NbSi2/AlGaAs2(110) stack / r2SCAN with HSE06 band edges (remark: this method failed a lab check: a barrier's change between two contacts on one III–V crystal; this method failed a lab check: a barrier's change between two nitrides or other such compounds on Si or Ge) / electron barrier 0.910 eV / hole barrier 0.829 eV
P63/mmc Ti3AlC2(0001) on F-43m GaAs(111)B / r2SCAN+rVV10 with HSE06 band edges (remark: this method failed a lab check: a barrier's change between two metals on one substrate) / electron barrier 0.746 eV / hole barrier 0.560 eV
face-centered cubic Au(110) contact to tetragonal AlGaAs2(100) [zincblende (110)] / r2SCAN+rVV10 with HSE06 band edges (remark: this method failed a lab check: a barrier's change between two metals on one substrate) / electron barrier 1.12 eV / hole barrier 0.630 eV
P6/mmm NbAu2(10-11) on Fm-3m CaO(100) / r2SCAN+rVV10 with HSE06 band edges (remark: this method failed a lab check: a barrier's change between two metals on one substrate) / electron barrier 2.09 eV / hole barrier 3.23 eV
cubic ScAs(100) contact to cubic MnO(100) / r2SCAN+rVV10 with HSE06 band edges (remark: this method failed a lab check: a barrier's change between two metals on one substrate) / electron barrier 1.52 eV / hole barrier 1.49 eV
Cu/InAs(110) stack / r2SCAN with HSE06 band edges (remark: this method failed a lab check: a barrier's change between two contacts on one III–V crystal; this method failed a lab check: a barrier's change between two nitrides or other such compounds on Si or Ge) / electron barrier -0.485 eV / hole barrier 0.735 eV; vs measured: Cu on InAs: Schottky barrier for holes = 0.38 eV ((110) face, 80 K, p-type, atomically clean or etched surface)
La/GaP(110) stack / r2SCAN with HSE06 band edges (remark: this method failed a lab check: a barrier's change between two contacts on one III–V crystal; this method failed a lab check: a barrier's change between two nitrides or other such compounds on Si or Ge) / electron barrier 0.986 eV / hole barrier 1.25 eV
face-centered cubic Al(111) contact to orthorhombic Mg2SiO4(010) / r2SCAN+rVV10 with HSE06 band edges (remark: this method failed a lab check: a barrier's change between two metals on one substrate) / electron barrier 1.79 eV / hole barrier 4.99 eV
Lu/SiGe(001) stack / r2SCAN with HSE06 band edges / electron barrier 0.221 eV / hole barrier 0.813 eV
tetragonal TiAlN2(001) [rock salt (100)] contact to α-GaF3(11-20) / r2SCAN+rVV10 with HSE06 band edges (remark: this method failed a lab check: a barrier's change between two metals on one substrate) / electron barrier 0.394 eV / hole barrier 7.37 eV
Ir(001)/HfO2(001) (baddeleyite structure) interface / r2SCAN+rVV10 with HSE06 band edges / electron barrier 2.27 eV
C49-TiSi2/BeTe(001) stack / r2SCAN with HSE06 band edges (remark: this method failed a lab check: a barrier's change between two contacts on one III–V crystal; this method failed a lab check: a barrier's change between two nitrides or other such compounds on Si or Ge) / electron barrier 1.53 eV / hole barrier 0.882 eV
trigonal Sb2Te(0001) contact to tetragonal SnO2(101) / r2SCAN+rVV10 with HSE06 band edges (remark: this method failed a lab check: a barrier's change between two metals on one substrate) / electron barrier 0.00716 eV / hole barrier 2.85 eV
Fm-3m Pt(100) on Pm-3m TlCl(110), fit 3 / r2SCAN+rVV10 with HSE06 band edges (remark: this method failed a lab check: a barrier's change between two metals on one substrate) / electron barrier 0.685 eV / hole barrier 1.58 eV
cubic Laves phase NdMg2(111) contact to hexagonal AlN(0001)A / r2SCAN+rVV10 with HSE06 band edges (remark: this method failed a lab check: a barrier's change between two metals on one substrate; 4f levels left out) / electron barrier 3.07 eV / hole barrier 2.58 eV
Pm-3m TiIr3(111) on P42/mnm ZnF2(101), fit 2 / r2SCAN+rVV10 with HSE06 band edges (remark: this method failed a lab check: a barrier's change between two metals on one substrate) / electron barrier 2.15 eV / hole barrier 4.00 eV
bct In(001) contact to trigonal CaSb2O6(10-12) / r2SCAN+rVV10 with HSE06 band edges (remark: this method failed a lab check: a barrier's change between two metals on one substrate) / electron barrier 0.498 eV / hole barrier 4.31 eV
full-Heusler Co2FeSi(111) contact to 4H-CdBr2(0001) [4H polytype] / r2SCAN+rVV10 with HSE06 band edges (remark: this method failed a lab check: a barrier's change between two metals on one substrate) / electron barrier 0.00625 eV / hole barrier 3.88 eV
face-centered cubic Pt(100) contact to tetragonal SmSF(001) / r2SCAN+rVV10 with HSE06 band edges (remark: this method failed a lab check: a barrier's change between two metals on one substrate; 4f levels left out) / electron barrier -0.0310 eV / hole barrier 2.07 eV
Ir(001) on SiO2(001) (α-cristobalite structure) / r2SCAN+rVV10 with HSE06 band edges / electron barrier 3.90 eV
Al(001) on BeO(11−20) (wurtzite structure) / r2SCAN+rVV10 with HSE06 band edges / electron barrier 4.55 eV
P213 RhSi(110) on Pm-3m KTaO3(110) / r2SCAN+rVV10 with HSE06 band edges (remark: this method failed a lab check: a barrier's change between two metals on one substrate) / electron barrier -0.237 eV / hole barrier 3.67 eV
tetragonal Mo3B2(110) contact to trigonal MgO2H2(0001) / r2SCAN+rVV10 with HSE06 band edges (remark: this method failed a lab check: a barrier's change between two metals on one substrate) / electron barrier 2.42 eV / hole barrier 4.12 eV
cubic HfW2(110) contact to half-Heusler ZrCoBi(110) / r2SCAN+rVV10 with HSE06 band edges (remark: this method failed a lab check: a barrier's change between two metals on one substrate) / electron barrier 0.508 eV / hole barrier 0.788 eV